{"compound": "rhombohedral NaLi2Rh3S6", "space_group": "R-3, No. 148", "method": "DFT (PBEsol)", "hole mass (harmonic mean over directions) [m_e]": 1.251}
{"compound": "tetragonal Bi2O3", "space_group": "P-42_1c, No. 114", "method": "vdW-DF-cx", "remark": "doubtful", "hole mass (harmonic mean over directions) [m_e]": 2.013}